DFT results

ordered CdTe0.25S0.75 (space group P-43m) was studied in r2SCAN meta-GGA (remark: doubtful: it includes the strain energy of another functional's geometry), where its energy of mixing from CdTe and CdS in the F-43m structure equals 31.42 meV/atom.